| formula | symmetry | system | expt. | functional | calculated VBM–CBM gap [eV] |
|---|---|---|---|---|---|
| K3 Nb1 O4 | I-42m | - | - | HSE | 5.10 |
| Ag4 Al3 Li3 Pd2 | I4/mmm | - | - | r²SCAN | 0.00 |
| AlTaP2N6 | C2/c | - | - | HSE | 2.16 |
| As2 Mn1 | C2/m | - | - | r²SCAN | 0.00 |
| Cu1 Pd2 Zn1 | Fm-3m | spin polarization neglected | - | r²SCAN | 0.00 |
| O1 Rb1 Te2 V2 | P4/mmm | - | - | HSE | 0.00 |
| monoclinic CaFeO3 | - | - | - | PBE0 | 1.67 |
| PbNb2O6 | Amm2 | - | - | r²SCAN | 2.70 |
| Br1 Cd1 O2 Tl1 | P21/m | - | - | r²SCANh | 0.91 |
| C4 Li3 Nb2 Sc3 | R-3m | - | - | r²SCAN | 0.00 |
| Li2SnSe3 | Cc | - | - | DD-r²SCANH with spin-orbit coupling | 2.69 |
| Ag2 Br6 Ge1 | R-3 | - | - | r²SCAN+rVV10 | 0.83 |
| O3 Sb1 Y1 | Pnma | - | - | HSE | 3.46 |
| Cs2 F6 In1 Tl1 | Fm-3m | - | - | HSE | 5.33 |
| F8 Ti1 V1 | P4/mmm | - | - | r²SCANh | 2.43 |
| CuTe2Cl | P21212 | - | CuTe2Cl (P21/c): optical gap 1.2 eV (single crystal, 298 K, spectral reflectance) | r²SCAN+rVV10 | 0.92 |